Relaxed structures from a DFT study of the aqueous oxidation of the Si-Si bond of SiH2F-SiH3 (a cluster model of silicon) by H2O2 with HF; 3 further explicit waters, its parts already together, one-step oxidation

They can include metastable forms and fragments. Learned potentials proposed many of the starting structures.

The reactants' complex (2 F, 14 H, 5 O and 2 Si atoms, singlet), relaxed in B3LYP-D4 in a continuum of water:
23
pbc="F F F"
F -2.214 -0.851 -2.336
Si -0.695 -0.449 -1.797
Si 0.3 -2.516 -1.28
O 2.231 -0.063 0.184
O 1.676 0.328 -1.085
F 1.494 2.981 -0.786
O 0.232 0.439 1.939
O -1.935 -1.195 1.875
O -0.094 2.927 1.005
H -0.985 0.448 -0.662
H -0.11 0.266 -2.954
H 1.663 -2.618 -1.857
H -0.535 -3.609 -1.851
H 0.379 -2.719 0.189
H 1.478 0.073 0.823
H 0.79 2.981 -0.02
H 1.688 1.317 -1.045
H 0.532 0.42 2.861
H -0.557 -0.163 1.898
H -1.695 -2.103 1.632
H -2.593 -0.933 1.211
H -0.05 2.004 1.385
H -1 3.035 0.672

The products' complex (2 F, 14 H, 5 O and 2 Si atoms, singlet), relaxed in B3LYP-D4 in a continuum of water:
23
pbc="F F F"
F 1.121 -1.343 1.979
Si 0.559 -1.725 0.358
Si 1.978 -0.029 -1.743
O -2.099 1.623 -0.222
O 1.28 -0.313 -0.259
F -0.043 -2.141 -1.265
O 0.149 1.793 0.903
O -2.017 -0.408 -2.003
O 0.172 0.82 3.268
H 1.375 -2.957 0.356
H -0.839 -1.597 0.822
H 2.781 -1.201 -2.161
H 0.957 0.276 -2.771
H 2.857 1.151 -1.57
H -0.806 1.741 0.472
H -0.701 0.652 3.657
H -2.812 1.412 0.402
H -2.07 0.86 -0.864
H 0.673 1.057 0.462
H -1.773 -0.055 -2.872
H -1.318 -1.066 -1.793
H 0.495 -0.058 2.956
H 0.082 1.506 1.889

The products' complex (2 F, 14 H, 5 O and 2 Si atoms, singlet), relaxed in B3LYP-D4 in a continuum of water:
23
pbc="F F F"
F -0.896 -1.189 0.827
Si -1.082 -1.636 -0.903
Si 0.265 0.224 -2.877
O -0.016 1.817 0.312
O -0.275 -0.207 -1.357
F -1.27 -2.105 -2.564
O 1.527 -1.169 2.065
O 2.193 1.36 1.445
O -1.774 1.07 2.027
H -0.247 -2.827 -0.631
H -2.547 -1.553 -0.719
H 1.185 -0.796 -3.428
H -0.858 0.467 -3.809
H 1.006 1.492 -2.673
H 0.905 1.689 0.792
H -2.692 1.317 1.833
H -0.112 1.036 -0.322
H -0.742 1.664 1.018
H 0.656 -1.238 1.616
H 2.043 0.416 1.73
H 2.323 1.867 2.262
H -1.674 0.146 1.709
H 2.082 -1.845 1.646

An intermediate (2 F, 14 H, 5 O and 2 Si atoms, singlet), relaxed in B3LYP-D4 in a continuum of water:
23
pbc="F F F"
F 0.507 -2.818 2.719
Si 0.604 -1.529 1.659
Si 0.403 0.317 3.1
O -0.41 0.978 -0.055
O 0.822 0.246 0.007
F -1.448 -1.716 -2.958
O 0.316 3.35 -0.991
O 1.082 -0.829 -2.381
O -2.429 -0.426 -1.176
H 1.929 -1.76 1.041
H -0.539 -1.813 0.768
H 1.239 1.464 2.667
H 0.836 -0.086 4.466
H -1.012 0.765 3.192
H 0.994 3.764 -0.433
H 0.727 3.285 -1.868
H -1.693 0.096 -0.76
H 0.905 -0.172 -0.909
H -1.889 -1.189 -2.196
H 1.716 -1.562 -2.351
H 0.232 -1.233 -2.657
H -2.766 -1.004 -0.472
H -0.128 1.873 -0.411
